ZnO, N_i center, charge +2, spin 1/2, about Cs symmetry by PBEsol on HSE06 geometries (remark: this charge is never the stable one) → integrated spin density summed over all N sites 0.60 electrons, integrated spin density summed over all O sites 0.35 electrons, integrated spin density summed over all Zn sites 0.05 electrons
beta-Si3N4, Ti_i center, charge +2, spin 1, about S6 symmetry by DD-PBE0 on HSE06 geometries → integrated spin density summed over all N sites 0.14 electrons, integrated spin density summed over all Si sites 0.09 electrons, integrated spin density summed over all Ti sites 1.76 electrons